We ran r2SCAN+D3(BJ) on Al3SnTiZr3 (space group Pm) (remark: doubtful) and found that its density of states at the Fermi level is 0.514 states/eV per atom.
When HfN2Zr (space group Pmma) ((010) in-plane biaxial strain of -3.6%) is calculated with r2SCAN meta-GGA, the longest distance from Zr to its first shell of neighbours is 2.259 Å and the strain normal to the (010) plane is 2.184 %.